{"formula": "Na4Li2PtAs4", "sg": "P4/mnc", "case": "face: (0 0 1)", "xc": "r2SCAN+rVV10, with faces that a learned potential relaxed and DFT didn't", "formation energy of a 5 nm nanoparticle from MLIP-relaxed slabs (no DFT relaxation) [eV per atom]": -0.432}
{"formula": "Ir9Si10", "sg": "P21/m", "xc": "PBEsol, with faces that a learned potential relaxed and DFT didn't", "formation energy of a 5 nm nanoparticle from MLIP-relaxed slabs (no DFT relaxation) [eV per atom]": -0.416}
{"formula": "Ca3AuAl3Ge2", "sg": "P-62m", "case": "face: (0 0 1)", "xc": "r2SCAN+rVV10, with faces that a learned potential relaxed and DFT didn't", "formation energy of a 5 nm nanoparticle from MLIP-relaxed slabs (no DFT relaxation) [eV per atom]": -0.507}
{"formula": "NaPd3AsP5", "sg": "C2/c", "xc": "PBEsol, with faces that a learned potential relaxed and DFT didn't", "formation energy of a 5 nm nanoparticle from MLIP-relaxed slabs (no DFT relaxation) [eV per atom]": -0.306}
{"formula": "hexagonal perovskite BaNiO3", "xc": "r2SCAN+rVV10, with faces that a learned potential relaxed and DFT didn't", "formation energy of a 5 nm nanoparticle from MLIP-relaxed slabs (no DFT relaxation) [eV per atom]": -1.909}
{"formula": "MgCuP", "sg": "F-43m", "xc": "r2SCAN+rVV10, with faces that a learned potential relaxed and DFT didn't", "formation energy of a 5 nm nanoparticle from MLIP-relaxed slabs (no DFT relaxation) [eV per atom]": -0.325}
{"formula": "Lu2Sn2O7", "sg": "Fd-3m", "xc": "r2SCAN, with faces that a learned potential relaxed and DFT didn't", "formation energy of a 5 nm nanoparticle from MLIP-relaxed slabs (no DFT relaxation) [eV per atom]": -2.624}
{"formula": "GeTa2O6", "sg": "C2/c", "xc": "r2SCAN+rVV10, with faces that a learned potential relaxed and DFT didn't", "formation energy of a 5 nm nanoparticle from MLIP-relaxed slabs (no DFT relaxation) [eV per atom]": -2.634}
{"formula": "Ba2SrNiNb2O9", "sg": "P-3m1", "xc": "r2SCAN, with faces that a learned potential relaxed and DFT didn't", "formation energy of a 5 nm nanoparticle from MLIP-relaxed slabs (no DFT relaxation) [eV per atom]": -2.830}
{"formula": "Mg2Ti3O8", "sg": "P4332", "xc": "r2SCAN, with faces that a learned potential relaxed and DFT didn't", "formation energy of a 5 nm nanoparticle from MLIP-relaxed slabs (no DFT relaxation) [eV per atom]": -3.123}
{"formula": "WO2", "sg": "I4/m", "xc": "r2SCAN, with faces that a learned potential relaxed and DFT didn't", "formation energy of a 5 nm nanoparticle from MLIP-relaxed slabs (no DFT relaxation) [eV per atom]": -1.856}
{"formula": "Ca3Gd10Zr3S24", "sg": "P2/m", "xc": "r2SCAN, with faces that a learned potential relaxed and DFT didn't", "formation energy of a 5 nm nanoparticle from MLIP-relaxed slabs (no DFT relaxation) [eV per atom]": -1.984}